First-principles data

[r²SCAN] SrAu2In5 [Immm]: C11 = 87.8 GPa, C12 = 40.0 GPa, C13 = 34.4 GPa, C22 = 114 GPa, C23 = 45.9 GPa, C33 = 94.8 GPa
[r²SCAN] monoclinic InNbTa4 [C2/m]: C44 = 94.6 GPa, C55 = 65.5 GPa, C66 = 96.8 GPa, C15 = -8.6 GPa, C25 = -0.1 GPa, C35 = 5.4 GPa
[r²SCAN] Y6ZnSi2 [Immm]: C11 = 107 GPa, C12 = 35.8 GPa, C13 = 37.3 GPa, C22 = 115 GPa, C23 = 31.8 GPa, C33 = 112 GPa
[r²SCAN] orthorhombic B4MgNi [Cmmm]: C11 = 488 GPa, C12 = 89.6 GPa, C13 = 75.9 GPa, C22 = 453 GPa, C23 = 94.6 GPa, C33 = 312 GPa
[r²SCAN] orthorhombic InLaZn3 [Cmme]: C11 = 117 GPa, C12 = 57.4 GPa, C13 = 42.4 GPa, C22 = 109 GPa, C23 = 58.5 GPa, C33 = 112 GPa
[r²SCAN] trigonal P7Rh12Y2 [P-3]: C11 = 336 GPa, C12 = 181 GPa, C13 = 159 GPa, C33 = 265 GPa, C44 = 94.2 GPa, C14 = -6.0 GPa
[r²SCAN+rVV10] trigonal Au2Ba3Sb4Zn2 [P-3m1]: C11 = 106 GPa, C12 = 39.7 GPa, C13 = 26.1 GPa, C33 = 71.3 GPa, C44 = 18.8 GPa, C14 = -5.7 GPa
[r²SCAN] monoclinic Ba3Cu2Er2O10Pt [C2/m]: C44 = 55.4 GPa, C55 = 65.0 GPa, C66 = 43.3 GPa, C15 = -24.7 GPa, C25 = 2.4 GPa, C35 = -3.0 GPa
[r²SCAN] monoclinic BRu2Si2Y2 [C2/m]: C44 = 60.4 GPa, C55 = 85.1 GPa, C66 = 95.8 GPa, C15 = -26.4 GPa, C25 = 10.4 GPa, C35 = 23.5 GPa
[r²SCAN] Cu2ZnIn2S5 [Cm]: C11 = 123 GPa, C12 = 39.7 GPa, C13 = 58.2 GPa, C22 = 124 GPa, C23 = 60.2 GPa, C33 = 102 GPa
[r²SCAN+rVV10] Ba2Cd2As3 [C2/m]: C11 = 92.2 GPa, C12 = 24.0 GPa, C13 = 26.4 GPa, C22 = 93.5 GPa, C23 = 34.8 GPa, C33 = 79.7 GPa
[r²SCAN] monoclinic O13Sb2Se4 [Pc]: C44 = 29.7 GPa, C55 = 42.1 GPa, C66 = 12.6 GPa, C15 = 17.1 GPa, C25 = -10.9 GPa, C35 = -27.2 GPa
[r²SCAN] triclinic AuEu3O6 [P-1]: C45 = 5.8 GPa, C46 = -4.3 GPa, C56 = -6.4 GPa
[r²SCAN] tetragonal Ca4Zn [I4/mmm]: C11 = 44.5 GPa, C12 = 6.3 GPa, C13 = 15.6 GPa, C33 = 33.6 GPa, C44 = 17.2 GPa, C66 = 10.7 GPa
[r²SCAN] Sc6Zn5Ga [Cmmm]: C11 = 170 GPa, C12 = 15.7 GPa, C13 = 64.6 GPa, C22 = 169 GPa, C23 = 64.0 GPa, C33 = 122 GPa
[r²SCAN] monoclinic MgMn5Se6 [C2/m]: C11 = 126 GPa, C12 = 43.9 GPa, C13 = 44.1 GPa, C22 = 125 GPa, C23 = 44.9 GPa, C33 = 125 GPa